Simulation summary

formula & symmetry & case & functional & remark & result \\
\hline
orthorhombic Sc$_{2}$ZnN & Cmcm & - & PBEsol & - & DOS near E$_{F}$ (about ±0.2 eV) 0.470 states/eV per atom; G$_{H}$ 66.64 GPa; E$_{Hill}$ 167.4 GPa; VRH Poisson's ratio 0.256; longitudinal sound velocity v$_{l}$ (polycrystalline) 6.520 km/s; transverse elastic wave velocity in the polycrystal 3.733 km/s \\
tetragonal Fe$_{2}$Ni$_{3}$Cu(1 1 0) surface & P4/mmm & 3.5-Å-thick slab & N12 & - & DOS near E$_{F}$ (about ±0.2 eV) 1.243 states/eV per atom; near-E$_{F}$ spin polarization -70.35 %; maximum atom-resolved spin moment 2.881 μB \\
Sc2HfZn6 & P6/mmm & (10-10) surface, 6.4 Å film & PBEsol & - & DOS near E$_{F}$ (about ±0.2 eV) 1.061 states/eV per atom \\
rhombohedral MgSc$_{2}$Au$_{4}$In(11$\bar{2}$0) surface & R$\bar{3}$m & 7.0-Å-thick slab & r²SCAN+SOC & - & DOS near E$_{F}$ (about ±0.2 eV) 0.503 states/eV per atom \\
rhombohedral Zr$_{3}$NbSe$_{8}$ & R$\bar{3}$m & free-standing 2D crystal, layer number N = 1 & TM & - & DOS near E$_{F}$ (about ±0.2 eV) 0.395 states/eV per atom \\
trigonal CoRe$_{2}$O$_{8}$ & P$\bar{3}$m1 & free-standing 2D crystal, 2-layer stack & rev-vdW-DF2 & - & DOS near E$_{F}$ (about ±0.2 eV) 0.462 states/eV per atom; near-E$_{F}$ spin polarization -100 %; maximum atom-resolved spin moment 2.559 μB \\
orthorhombic Co$_{2}$Ge(1 0 0) surface & Pnma & 7.4-Å-thick slab & HISS & - & DOS near E$_{F}$ (about ±0.2 eV) 0.192 states/eV per atom; near-E$_{F}$ spin polarization 42.85 %; maximum atom-resolved spin moment 1.969 μB \\
Sc4NS & C2/m & (010) surface, 5.0 Å film & LDA & - & DOS near E$_{F}$ (about ±0.2 eV) 1.283 states/eV per atom \\
Pt5Zn & P4/mmm & (110) surface, 9.7 Å film & r²SCAN & doubtful & DOS near E$_{F}$ (about ±0.2 eV) 1.120 states/eV per atom \\
tetragonal Sc$_{4}$Ru$_{3}$Si(1 1 0) surface & P4/mmm & 11.4-Å-thick slab & BLYP & - & DOS near E$_{F}$ (about ±0.2 eV) 0.627 states/eV per atom \\
Ba2ZnAl2 & Immm & (010) surface, 10.3 Å film & PBEsol & - & DOS near E$_{F}$ (about ±0.2 eV) 0.995 states/eV per atom \\
trigonal NiPtBi$_{2}$(11$\bar{2}$0) surface & P$\bar{3}$m1 & 4.3-Å-thick slab & HSE06 & - & DOS near E$_{F}$ (about ±0.2 eV) 0.337 states/eV per atom \\